First-principles data

When BaOsAsO6 (P312) is calculated with BLYP (remark: not the ground state; doubtful), the atomic volume is 16.1 Å³ per atom.
When GeBiF5 (C2/c) is calculated with DFT-r2SCAN, the atomic volume is 18.8 Å³ per atom.
When MgCdHgTe3 (Imm2) is calculated with DFT-HSE06, the calculated minimum direct energy gap is 1.396 eV.
When Cd2HgZn3S6 (P3m1) is calculated with revPBE0, the calculated minimum direct energy gap is 2.651 eV.
We ran DFT-r2SCAN on BaSeBr (Immm) (-1.5% uniaxial strain along [010]) and found that its static dielectric constant is 7.0.
When Sc2Te3 (P21/m) is calculated with SCAN+rVV10, the hole conductivity effective mass (directional harmonic mean) is 0.232 m_e.
We ran SevenNet-0 (machine-learned potential) on Mg2Zn5Se2Te5 (R3m) and found that its C44 is 13.46 GPa, its VRH Poisson's ratio is 0.335, its isotropic aggregate V_P is 3.652 km s⁻¹, its transverse wave speed c_T in a polycrystalline solid is 1.817 km s⁻¹ and its Debye temperature Θ_D from the average sound velocity is 197.8 K.
We ran DFT-r2SCAN on NaAg3ZrS4 (P-43m) and found that its atomic volume is 25.4 Å³ per atom.
When BaSnS3 (R-3c) is calculated with revTPSS, the calculated minimum direct energy gap is 0.433 eV.
When MgCd3SeTe3 (Pmm2) is calculated with DFT-PBEsol, the atomic volume is 32.2 Å³ per atom.
We ran MACE-MPA-0 (machine-learned potential) on SrCaPt3Zn (R3m) and found that its lowest optical-branch frequency at the BZ center (negative for an imaginary mode) is 72.33 cm-1.
When Ge2Sb2S2Te3 (R3m) is calculated with rVV10, the formation energy per atom is -0.15 eV/atom.
When ZrAuAg2 (Pmm2) is calculated with DFT-PBEsol, the atomic volume is 18.0 Å³ per atom.
When Ni2CuIn (P4/mmm) is calculated with SevenNet-l3i5 (machine-learned potential), the bulk modulus B_0 is 145 GPa.
We ran TASK on B2BrI5 (Pm) (at 4 GPa) and found that its calculated band gap is 3.09 eV.
We ran revTPSS on W2MnRu (Fm-3m) (remark: doubtful) and found that its mean Fermi speed is 2.949 10⁵ m/s.
We ran DFT-r2SCAN on SnPb3S2Se2 (Cm) (remark: doubtful: the cells may differ in a second way, such as a distortion that only some of them made, so their differences needn't come from the stated change) and found that its maximum zone-centre vibrational frequency of the computational cell is 202.5 cm-1.
We ran DFT-PBEsol on Ba2Mg2As2O (I4/mmm) and found that its lowest optical-branch frequency at the BZ center (negative for an imaginary mode) is 69.30 cm-1.
We ran rSCAN on SrWF6 (P312) (remark: doubtful: it includes the strain energy of another functional's geometry) and found that its formation energy per atom is -3.06 eV/atom.
When HfTiRuPtSb2 (Cc) (+1.6% uniaxial strain parallel to [010]) is calculated with DFT-r2SCAN, the atomic volume is 20.3 Å³ per atom.
We ran HSE12s on CuPd2In3 (P-3m1) and found that its calculated band gap is 0.00 eV.
We ran DFT-r2SCAN on Ge2SSe (R-3m) and found that its atomic volume is 20.8 Å³ per atom.
We ran N12-SX on Cs2MoOBr5 (I4mm) (+3% biaxial strain parallel to (001)) and found that its calculated band gap is 2.35 eV.
When BaHfSb2O8 (C2/m) is calculated with evGW@r2SCAN, the calculated band gap is 5.70 eV.
Experimentally, MgAl (phase not stated) has a band gap of 0 eV (metallic, no gap). We ran r2SCAN+SOC on MgAl (Pm-3m) and found that its calculated band gap is 0.00 eV.
We ran DFT-PBEsol on WC (Fm-3m) (in the unit cell of TiC) (remark: doubtful) and found that its mean Fermi speed is 7.739 10⁵ m/s.
We ran PET-OMat-S (machine-learned potential) on ZrNbCN (P21/m) and found that its bulk modulus B_0 is 247 GPa.
When Ba2IrO4 (I4/mmm) is calculated with DFT-HSE06 (remark: without LO-TO splitting), the highest phonon wavenumber at q = 0 (without LO–TO splitting) is 585 cm-1.
When Mg4N2Se (Cmcm) is calculated with DFT-PBEsol (remark: doubtful), the static dielectric constant is 18.4.
We ran rVV10 on Y3Sc2Ga2N7 (I4/mmm) and found that its calculated minimum direct energy gap is 0.253 eV.
We ran DFT-PBEsol on CaLuRh2 (P4/mmm) and found that its bulk modulus B_0 is 98 GPa.
When Al2B3N5 (I-4m2) (at 2.5 GPa) is calculated with DFT-HSE06, the unit cell dimension a is 2.725 Å, the lattice parameter c is 20.00 Å, the density is 3.498 g/cm3, the mean nearest-neighbour distance is 1.672 Å, the shortest Al nearest-neighbour distance is 1.811 Å and the longest Al–X distance (X = first-shell neighbor) is 1.820 Å.